DFT results

Task: estimate the r²SCAN+rVV10 result for Ba3Ge in Cmcm.
Answer: calculated band gap 0.09 eV

Measurements on Sn (I41/amd) find a mean surface energy of 0.68 J/m² (polycrystal).
Q: What does r2SCAN give for a (1 1 2) slab of β-Sn in I41/amd (remark: perhaps lowered by a distortion)?
A: The surface energy is 0.46 J/m².